According to ωB97M-V//ωB97X-D3(BJ), gas-phase silyl group transfer between HfI4 and SiH4 producing Hf(SiH3)I3 and HI (remark: not checked against measurements) has an enthalpic barrier at 298 K from infinitely separated reactants along the singlet reaction path of 198.7 kJ/mol.
At the transition-state theory with Eckart tunneling on r²SCAN-D4//ωB97X-D3(BJ) level, the gas-phase ligand exchange Cu(iPr-amd) + BH3 → CuH + BH2N(C(CH3)(NCH(CH3)2))(CH(CH3)2) (iPr-amd: N,N'-diisopropylacetamidinate) (remark: not checked against measurements; in ωB97M-V at 300 °C it's limited by collisions, so only an upper bound; overstated, as the saddle lies below the reactants; the pair may be trapped as a complex) shows a log10(k_∞/cm³ molecule⁻¹ s⁻¹) at 100 °C of -9.2, a log10(k_∞/cm³ molecule⁻¹ s⁻¹) at 200 °C of -9.2, a log10(k_∞/cm³ molecule⁻¹ s⁻¹) at 300 °C of -9.1 and a log10(k_∞/cm³ molecule⁻¹ s⁻¹) at 400 °C of -9.1.
According to RPBE, interstitially dissolved H at the (114)[1-10] symmetric tilt boundary in C11b MoSi2 (1 solute atom per 0.81 nm²) (remark: not checked against measurements; the fracture surfaces are metastable) has an effect of solute on work of separation, per solute atom, Rice-Wang (positive = cohesion-enhancing, negative = embrittling), without solute rearrangement to other surface sites of -0.30 eV.
According to HSE06 ΔSCF on r²SCAN+rVV10 geometries, a C atom (in C2H5; bonded to 3 H and C) of reacted AlEt3 (split into C4H10Al (on O) and C2H5 (on Si)) on amorphous SiO2 with 4.1 Si-CH3 groups/nm² (coverage = 0.69/nm2) (remark: its lab check passed, but had no case like this; one small patch, and a learned potential made the glass; other products may be lower) has a C 1s binding energy (referenced to the vacuum level of the adsorbate-free surface, calibrated to one measured line) of 290.06 eV.
According to r²SCAN-D4//ωB97X-D3(BJ), gaseous CrO (name: chromium monoxide) (remark: not checked against measurements) has a vertical IE of 8.43 eV and an EA_vert of 0.87 eV.
At the r²SCAN+rVV10 level, SiH(NMe2)3 adsorbed on bare RuAl(110) (coverage 1.00 per nm², reacted: split into SiC6H18N3 (on Ru) and H (on Ru), 1 Si-H bond opened) (remark: this method missed its lab check; other products may be lower) shows a ΔE_ads, reactive, from the gas phase (exothermic < 0) of -3.19 eV.
At the DFT (r2SCAN) level, 1/3[-12-10](10-10) slip in gallium(III) phosphide (space group P6_3mc) (slip plane in the smaller of the interplanar spacings, 1.11 Å) (remark: not checked against measurements) shows an unstable stacking-fault energy, relaxed only along the normal of 2015 mJ/m², a fractional slip displacement at the energy maximum, relaxed only along the plane normal of 0.5 and a maximum restoring stress, relaxation along the plane normal only of 25.24 GPa.
According to B3LYP-D4/C-PCM with no outer waters, the dication [GaBr(H2O)5]²⁺ in water (singlet state, octahedral geometry) has a highest ν_harm of 3793 cm-1.
According to HSE06 on r²SCAN geometries, an O atom (bonded to 3 In at 2.09 to 2.21 Å) in amorphous In-Ga-Zn-O (In:Ga:Zn = 10:1:1) (pristine structure from quench run 3) (remark: such values missed their lab check; a learned potential made the glass) has a ¹⁷O quadrupolar coupling constant C_Q of -4.36 MHz.
At the ωB97M-V//ωB97X-D3(BJ) level, gaseous MoCl(OEt)⁺ (cation of: chloro(ethoxo)molybdenum) shows a spin multiplicity of the lowest electronic state of 4.
According to DFT (r2SCAN), Al on the Ti sublattice at the (113) twin in C54 TiSi2 (1.4 solute atoms per square nanometre, a-axis shortest, c-axis longest) has a smallest distance between an aluminum atom and any silicon atom of 2.52 angstrom, a smallest distance between an aluminum atom and any titanium atom of 3.11 angstrom, an Al solute Bader net charge of 1.73 e and a normal expansion relative to the clean grain boundary of 0.04 angstrom.
At the DFT (r2SCAN) level, the intrinsic stacking fault on (111) in a random diamond-cubic Ge0.917Sn0.083 alloy (without solute segregation) shows a rigid-body expansion along the fault-plane normal of 0.034 angstrom.